First-principles data

β-Si3N4(0001) surface with 6.0 OH/nm² and 6.0 NH/nm², ordered monolayer of the silanetriol C12H25F3O3Si (O-H* + R-Si(OH)3 → O-Si(OH)2R* + H2O, R = 12,12,12-trifluorododecyl) by rev-vdW-DF2 (remark: this kind of calculation missed its lab check; the silanes aren't cross-linked) => surface density that minimises the energy per molecule, of the two values 2 and 4 2.00 molecules/nm²
single W adatom on Cu(100) with 0.25 ML Ge substituted into the top layer by r2SCAN+rVV10 (remark: functionals disagree on its spin; the added element's arrangement is assumed) => nearest-neighbour distance to Cu at the saddle point for the most facile hop 2.38 Å, adatom height at the transition state of the easiest hop, relative to the clean surface's outermost atom 1.58 Å, net Bader charge at the saddle point of the lowest-energy hopping path 0.35 e, Hirshfeld spin moment (absolute value) of the diffusing adatom at the top of the lowest hopping barrier 3.37 μ_B
tungsten [Im-3m], ordered alloy with magnesium at a site fraction x = 1/16 on the tungsten sublattice, neutral W15Mg supercell, space group Pm-3m by DFT-r2SCAN => mean lattice parameter ⟨a⟩ (host-cell basis) 3.168 Å
otherwise bare AlAs(110) surface, reaction Cl* + H* → HCl(g) (recombinative desorption) at two bonded surface atoms (Al-Cl and As-H), 1.36 nm² supercell by r2SCAN+rVV10 => TS bond length of the new Cl-H bond 1.54 Å, TS bond length of the scissile As-H bond 1.85 Å, TS bond length of the scissile Al-Cl bond 2.34 Å, transition-state ν_imag (lower bound) 487 cm⁻¹
amorphous Ga-Zn oxide (Ga:Zn = 2:1), Ga atom (bonded to 4 O; 3.39 Å from the defect) at an O vacancy with one H 2.6 Å away (charge -1; as H on metal; the missing O was bonded to 3 Ga; the metals nearest to the vacant site are Ga at 1.4 Å, Ga at 1.6 Å, Ga at 2.2 Å, Ga at 3.4 Å and Zn at 3.4 Å) by HSE06 on r2SCAN geometries (remark: such values missed their lab check; a learned potential made the glass; metals trap two of the electrons) => nuclear quadrupole coupling constant C_Q of ⁷¹Ga 20.1 MHz
amorphous multicomponent oxide with In, Ga and Zn cations in a mole ratio of 2:1:1, In atom (with a share of the trapped electrons; neighbours O at 2.19, 2.25, 2.25, 2.31 and 2.32 Å; nearest metal In at 2.85 Å; 3.73 Å from the defect) at an O vacancy holding one H (charge -1; as H on metal; the missing O was bonded to 1 In and 2 Ga; nearest metals Ga at 1.9 Å, Ga at 2.0 Å, In at 2.3 Å, In at 3.0 Å and Zn at 3.5 Å) by LAK on r2SCAN geometries (remark: such values missed their lab check, which had only other elements; a learned potential made the glass; it may ionize in a larger cell; metals trap two of the electrons, and in HSE06 such forms are almost never as stable as charge +1) => quadrupole coupling constant C_Q of ¹¹⁵In -223 MHz, ηQ 0.30
reaction Al(N(CH3)2)2(acac)* → Al(N(CH3)2)2* + acac* on Al-terminated NiAl(100), acac: acetylacetonate by harmonic transition-state theory on r2SCAN+rVV10//rev-vdW-DF2 (remark: the same calculation in rev-vdW-DF2 missed its lab check on barriers; DFT didn't follow the whole path) => log10 of the forward rate constant in s⁻¹ at 200 °C -0.5, log10 of the forward rate constant in s⁻¹ at 300 °C 1.9, log10 of the forward rate constant in s⁻¹ at 400 °C 3.7, log₁₀(k_−1/s⁻¹), reverse step, per site with θ = 1 for each reacting adsorbate, T = 300 °C 2.5, log10 of the reaction probability per gas-surface collision at 300 °C 0.0
Ru diffusion along the Rh(111)/Ti-terminated TiN(111) coincidence interface, 16:13 heterointerface supercell, azimuthal angle 13.9°, misfit strain of -0.4% and -0.4% accommodated in TiN by DFT-r2SCAN (remark: this method missed its lab check; an idealized interface; metastable, as the host can rebuild around the defect) => vacancy-mediated migration barrier of substitutional Ru on Rh sites along [-101], as an Ru–vacancy pair 2.22 eV, vacancy-mediated migration barrier of substitutional Ru on Rh sites along [1-21], as an Ru–vacancy pair 2.22 eV
Si_Cu substitution at the metastable configuration of the coincidence-site-lattice interface between Al-terminated θ-CuAl2(001) and N-terminated WC-type TaN(0001), area per solute 1.08 nm², supercell with 3:15 surface cells, rotation angle 15°, in-plane strains in TaN of 0.1% and -3.7% by DFT-PBEsol (remark: the same calculation in r2SCAN missed its lab check; an idealized interface, with no sites tried inside the TaN; the clean interface may be only metastable; a lower structure may exist; the fracture surfaces are metastable; a lower, rearranged form isn't counted; may depend strongly on the coverage; the conductor would break within itself first) => solute-induced change in the work of separation per solute atom in the Rice-Wang model, solute on the CuAl2 side after fracture (negative = embrittling) 0.57 eV
diamond cubic silicon, Pt_Si–S_Si center, charge -1, spin 1/2, about Cs symmetry, nucleus: Si with 1 Pt at 2.35 Å and 3 Si at 2.35 to 2.37 Å, 2.35 Å from the atom with the most spin, mean of 2 alike by DD-PBE0 on HSE06 geometries (remark: this charge is never the stable one; the isotropic part lacks core polarization) => isotropic hyperfine constant a(²⁹Si) -112 MHz, A_dip(²⁹Si) (A∥ = A_iso + 2A_dip) -13.2 MHz
monoclinic ZrO2(-111) hydroxylated to 4.5 bridged OH groups/nm², C atom (bonded to 3 H and N; C-N 1.45 Å) of intact adsorbed Zr(NEtMe)4, at a coverage of 0.75/nm² by r2SCAN+rVV10 (remark: a bond of the surface opens) => r(C-H) 1.10 Å, z − z(top heavy atom of the adsorbate-free surface) 3.9 Å
uncovered (0001) face of cobalt, C atom (bonded to 3 H and C; one of 3 alike) of intact adsorbed GaEt3, at a coverage of 1.19/nm² by r2SCAN ΔSCF on r2SCAN+rVV10 geometries (remark: its lab check passed, but had no case like this; at best metastable, as a reacted form is lower) => C 1s core-level binding energy (CLBE, Fermi-level reference, aligned to one measured peak) 284.19 eV
diamond (carbon), Zn_C center, neutral charge state, spin moment 2 μB, defect density 1×10²⁰ cm⁻³ by HSE06 (partly with r2SCAN force constants) + T-matrix and Boltzmann transport (remark: the same calculation in r2SCAN missed its lab check; leaves out scattering by the defect's spin or reorientation; rough, as its spin state depends on the k-points) => relative decrease in lattice thermal conductivity κL at 300 K 86 %, 1/κ_defective − 1/κ_pristine at 300 K 2.4 m K/kW
OH-terminated monoclinic HfO2(001) (7.6 bridging OH nm⁻²), band of the O-H stretch of OH bonded to two Hf (one mode per cell) at the reacting site before the step O-H* + O-MoO2Cl* → (O)2MoO2* + HCl (earlier: MoO2Cl2 binds at O-H and loses Cl as HCl), cell area 1.1 nm² by DFT-PBEsol (remark: such values missed their lab check in r2SCAN+rVV10) => harmonic vibrational wavenumber ν̃ 3733 cm⁻¹
the reaction Rh(EtCp)(chd)* → Rh(cyclo[CH2CHCHCHCHCH])(EtCp)* + H* on Rh(100), chd: 1,3-cyclohexadiene by harmonic transition-state theory on optB88-vdW//rev-vdW-DF2 (remark: the same calculation in rev-vdW-DF2 missed its lab check on barriers; an adsorbate's ring lies on the surface, and has nearly left its metal; a lower path, on which other bonds change too, may exist) => log₁₀(k_−1/s⁻¹), reverse step, per site with θ = 1 for each reacting adsorbate, T = 300 °C -25.4
Ge_i in amorphous Ti38B25N37, optimized from starting points in the largest free-volume pockets, avg. over sites by PBEsol on r2SCAN geometries (remark: not checked against measurements; a learned potential made the glass) => solution energy relative to bulk Ge 1.48 eV
uncovered (110) face of molybdenum, surface Mo atom (bonded to 10 Mo, and to C of the adsorbate; 0.1 Å above the adsorbate-free surface's top heavy atom) beside intact adsorbed CF3, at a coverage of 0.89/nm² by r2SCAN ΔSCF on r2SCAN+rVV10 geometries (remark: its lab check passed, but had no case like this) => Mo 3d5/2 core-level binding energy (CLBE, Fermi-level reference, aligned to one measured peak) 227.64 eV, Mo 3d5/2 BE shift from the substrate signal -0.25 eV, initial-state part of BE(Mo 3d5/2) − BE(substrate Mo 3d5/2) -0.19 eV, screening component of the substrate-referenced molybdenum 3d5/2 binding-energy shift -0.06 eV
HfO2 on Al2O3 (both amorphous), O atom (bonded to 4 Hf at 2.13 to 2.30 Å; 3.4 Å from the defect's centre; 1.4 Å into the amorphous HfO2 from the interface) at interstitial H (charge +1; 1.9 Å into the amorphous HfO2 from the interface) in a stack by HSE06 ΔSCF (remark: atoms' shifts narrowly missed their lab check; one small model of the interface; includes a wider rearrangement of the stack) => O 1s chemical shift from the average binding energy in the bulk-like region of the amorphous HfO2 in the absence of the defect 0.94 eV
a-InGaO (In:Ga = 3:1), In atom (bonded to 5 O; 3.54 Å from the defect) at interstitial H (charge -1; as a hydroxyl; nearest metals Ga at 2.4 Å, In at 2.4 Å, In at 2.5 Å, In at 2.7 Å and In at 3.5 Å) by HSE06 on r2SCAN geometries (remark: such values missed their lab check, which had only other elements; a learned potential made the glass; metals trap two of the electrons, and in HSE06 such forms are almost never as stable as charge +1; includes a lasting rearrangement of the glass) => quadrupole coupling constant C_Q of ¹¹⁵In -208 MHz
hexagonal gallium(III) nitride, In_Ga–Mn_Ga center, charge +1, spin 3/2, about C1 symmetry, nucleus: N with 1 Mn at 1.88 Å and 3 Ga at 1.99 to 2.01 Å, 1.88 Å from the atom with the most spin by DFT-HSE06 => integrated p spin density inside the atomic PAW sphere -0.081 electrons
the aqueous equilibrium [Au(C2H3N3)(H2O)]⁺ ⇌ [Au(C2H3N3)(OH)] + H⁺, ligand, in any protonation state: 1,2,4-triazole by PBE0-D3(BJ)/SMD//B3LYP-D4 with 12 explicit outer waters (remark: the same calculation in ωB97M-V/SMD missed its lab check; the method's mean absolute error on like measurements is 2.2 log units) => pKa (25 °C) 3.7
α-quartz SiO2(10-10) slab with vicinal silanols at 7.6 per nm², band of the symmetric C-H stretch of CH3 bonded to Si (3 modes per cell) at the reacting site after the step O-H* + SiMe3(NMe2) → O-SiMe3* + HNMe2, cell area 1.3 nm² by rev-vdW-DF2 (remark: such values missed their lab check in r2SCAN+rVV10; the product may have lower forms) => harmonic freq. (intensity-weighted avg.) 2943 cm⁻¹
gas-phase formation of TaCl2I3 and HI from TaClI4 and HCl by protonolysis by ωB97M-V//ωB97X-D3(BJ) (remark: this method missed its lab check on transition metals' reaction enthalpies) => ΔrH(298 K) -22.8 kJ/mol, reaction free energy ΔG at 100 °C and 1 bar -23.1 kJ/mol, reaction free energy ΔG at 200 °C and 1 bar -23.5 kJ/mol, reaction free energy ΔG at 300 °C and 1 bar -24.1 kJ/mol, reaction free energy ΔG at 400 °C and 1 bar -24.7 kJ/mol
Ge(100)-2×1 with the dangling bond of every dimer atom saturated by one F, etch step (*Ge)GeF3 + H2O(g) → *GeH + GeF3(OH)(g) (H2O breaking the last Ge-Ge back bond; once the site has reacted with 2 F2), 1.28 nm² surface cell by r2SCAN+rVV10 (remark: other bonds change too; the saddle covers only a later part of the step) => Ge-O distance at the transition state (a bond that the reaction forms) 1.78 Å, Ge-H distance at the transition state (a bond that the reaction forms) 1.86 Å, scissile O–H bond length in the transition structure 1.18 Å, TS bond distance of the Ge–Ge bond cleaved in the reaction 4.04 Å, transition-state imaginary frequency ν‡ (lower limit) 565 cm⁻¹
Si(OH)3-SiH2OH + CH3CO3H reaction (aqueous Si-Si oxidation, cluster model of Si), multistep oxidation in 1 M etchant with 3 extra explicit solvent waters by r2SCAN-D4/SMD//B3LYP-D4 (remark: this method missed its lab check) => G_rel of the reactant complex (RC) at 25 °C, with the infinitely separated reactants set to zero 3.3 kJ/mol, Gibbs free energy of the first transition state (Si-O bond formation) relative to the separated reactants at 25 °C 68.7 kJ/mol, free energy of the intermediate before bond cleavage with respect to the isolated reactants at 25 °C 36.0 kJ/mol, Gibbs free energy change from the free reactants to the second transition state (Si–O bond forms as the Si–Si and O–O bonds break) at 25 °C 31.1 kJ/mol, Gibbs free energy change from the separated reactants to the product complex at 25 °C -570.0 kJ/mol
a-InZnO (In:Zn = 2:1), O atom (bonded to 1 In and 2 Zn; to 2 In and 2 Zn without the defect; 3.39 Å from the defect) at an O vacancy holding two H (charge +2; as one H on metal and a hydroxyl; the missing O was bonded to 1 In and 2 Zn; nearest metals Zn at 1.7 Å, In at 2.1 Å, Zn at 2.5 Å, In at 3.4 Å and In at 3.5 Å) by LAK on r2SCAN geometries (remark: such values missed their lab check; a learned potential made the glass) => ¹⁷O quadrupole coupling constant (C_Q) 4.35 MHz
CoH(PF3)4 adsorbed on the Si-terminated CoSi2(111) surface precovered with 16.1 Si atoms/nm², surface cell area 1.49 nm² by rev-vdW-DF2 => q_ads (Bader) -0.16 e, adsorption-induced work function change -0.02 eV, highest harmonic vibrational frequency of the adsorbate 1791 cm⁻¹
one more I atom on IrAl(110) with Al/Ir termination and 4.9 I per nm² already adsorbed, surface cell area 1.02 nm² by rev-vdW-DF2 => minimum bond length from adsorbed-species iodine to surface iridium 2.77 Å, minimum bond length from adsorbed-species iodine to surface aluminum 2.82 Å
SiC [P63mc], interstitial O at the Si core of the basal 30° Shockley partial, 4H polytype, Burgers vector 1/3⟨1-100⟩, line along ⟨11-20⟩, glide plane (0001), core structure: glide set, with its core atoms paired along the line, one defect per 12.3 Å of line by HSE06 on r2SCAN geometries (remark: not checked against measurements) => thermodynamically stable defect charge state at the core, midgap Fermi level 0.00 e, thermodynamically stable defect charge state in bulk, midgap Fermi level 0.00 e, charge transition level ε(0/-2) in the bulk, relative to the VBM 2.50 eV
non-crystalline In2O3, O atom (bonded to 4 In; to 3 In without the defect; 2.87 Å from the defect) at an O vacancy holding one H (charge -1; as H on metal; the missing O was bonded to 4 In; nearest metals In at 1.9 Å, In at 2.2 Å, In at 2.4 Å, In at 2.4 Å and In at 3.4 Å) by DFT-r2SCAN (remark: not checked against measurements; a learned potential made the glass; it may ionize in a larger cell; metals trap two of the electrons, and in HSE06 such forms are almost never as stable as charge +1; includes a lasting rearrangement of the glass; without the cell's charged background, about 0.2 eV higher per unit of positive charge; with the core hole its sign may differ) => initial-state chemical shift of the O 1s binding energy from its mean in the defect-free film -0.39 eV, ΔEB(O 1s, initial state) with respect to the same site in the defect-free cell 0.21 eV
uncovered (111) face of iridium, C atom (bonded to N and 3 C) of intact adsorbed tBuNH2, at a coverage of 0.98/nm² by r2SCAN ΔSCF on r2SCAN+rVV10 geometries (remark: its lab check passed, but had no case like this) => C 1s core-level binding energy (CLBE, Fermi-level reference, aligned to one measured peak) 286.10 eV
Pt2Al3 [P-3m1], free-standing 0.58 nm diameter [2-1-10] nanowire, 7 atoms per repeat, as Al4Pt3, 300 K, current along the wire by PBEsol + non-self-consistent spin-orbit coupling on rescaled r2SCAN geometries (remark: not checked against measurements; functionals differ widely on its moments) => Sharvin conductance at a Fermi-level offset of -0.2 eV 2.43 G₀, Sharvin conductance at a Fermi-level offset of -0.1 eV 3.42 G₀, Sharvin conductance at a Fermi-level offset of +0.1 eV 3.53 G₀, Sharvin conductance at a Fermi-level offset of +0.2 eV 3.96 G₀